| Crystal | Symmetry | Theory | Atomic volume [Å³ per atom] |
|---|---|---|---|
| TiSn2S2Te2Se2 | C2/m, #12 | rev-vdW-DF2 | 26.0 |